Calculated properties

amorphous indium silicon oxide (In:Si = 14:1 in atomic ratio) with interstitial hydrogen, sample-averaged, EF = CBM, ½H2 reference / r²SCAN (remark: a learned potential made the glass; the activation energy is too high, to judge by measurements on In-Ga-Zn oxides) / E_f + Em (lowest formation energy, long-range migration barrier), q = +1: -0.36 eV
H_i in a melt-quenched a-InGaZnO4 model, dT/dt = -3 K/ps during the quench, sample-averaged, EF = CBM, ½H2 reference / HSE06 (relaxed in HSE06) (remark: a learned potential made the glass; the activation energy is too high, to judge by measurements) / E_f + Em (lowest formation energy, long-range migration barrier), q = +1: 0.33 eV
H interstitial in amorphous In-Ga-Zn-O (In:Ga:Zn = 1:3:2), N = 168 atoms, sample 3, EF − E_CBM = 0, with respect to ½H2 / HISS (remark: a learned potential made the glass; the activation energy is too high, to judge by measurements) / E_f + Em (lowest formation energy, long-range migration barrier), q = +1: 1.07 eV
amorphous indium zinc oxide (In:Zn = 1:2 in atomic ratio) with interstitial hydrogen, N = 156 atoms, sample 3, EF − E_CBM = 0, with respect to ½H2 / HSE06 (remark: a learned potential made the glass; the activation energy is too high, to judge by measurements) / E_f + Em (lowest formation energy, long-range migration barrier), q = +1: -0.06 eV